Simulation summary

| crystal | system | theory | fraction of the mode's kinetic energy localized on the defect's Mg atom | mode kinetic energy fraction on the top contributor of 4 nearby Ga atoms | normalized kinetic energy distribution (KED) weight of the Ga atom contributing 2nd most to the mode out of 4 nearby | mode KE fraction on one nearby Fe | squared amplitude of the normalised mass-weighted eigenvector on one N atom at a distance of 2.04 Å from the defect Mg | normalised kinetic energy distribution (KED) weight of the Ga atom contributing 3rd most to the mode out of 4 nearby |
|---|---|---|---|---|---|---|---|---|
| GaN (gallium nitride) | Fe_Ga–Mg_Ga, charge -1, Cs symmetry, local vibrational mode: the 2nd highest of 3, in a phonon gap | r²SCAN | 0.43 | 0.07 | 0.07 | 0.06 | 0.03 | 0.03 |